Calculated properties

According to r²SCAN, Ir₈Ti in I4/mmm has an E_f of -0.29 eV/atom.
According to r2SCAN+rVV10, GaLa₃O in Pm-3m has a λ_dip (reflectance) of 540 nm and a reflectivity at the dip wavelength of 58 %.
According to r²SCAN, ε-Fe₂N in P-31m has a CIE L* of 76, a color coordinate a* of 0.00, a b* coordinate in CIELAB colour space of 2 and a CIELAB chroma of 2.
At the r²SCAN level, Sc₂Gd₂Ge₂O in I4/mmm shows a Re(ε) at 633 nm of 6.5 and an Im(ε) at 633 nm of 16.
According to r2SCAN+U shifted to the HSE06 gap, BaNi3(P2O7)2 in P21/c has a refractive index n (λ → ∞) of 1.70, a high-frequency dielectric constant of 2.89, a n(589 nm) of 1.72, a long-wavelength refractive-index anisotropy of 0.019, a birefringence at a wavelength of 589 nm of 0.019 and a νd of 65.
According to r²SCAN, Cr4O2SeS in Pm has a me* (DOS) of 4.5 m₀, an effective conduction band density of states (300 K) of 2.4e+20 cm^-3, an energy separation to the next conduction band of the same spin of 0.12 eV, a hole effective mass of 2.3 m₀, a density of states effective mass of holes of 3.2 m₀ and an effective density of states at the valence band edge at 300 K of 1.4e+20 cm^-3.
At the HSE level, C12H12Cl3FN4O3S in P1 shows a calculated minimum direct band gap of 4.40 eV and a calculated band gap in the presence of spin-orbit coupling of 4.35 eV.
According to r²SCAN, CaLaMg4Ir2 in Amm2 has an absolute value of the nuclear quadrupole coupling constant of lanthanum of 41.8 MHz and a highest ν_NQR(La) of 8.86 MHz.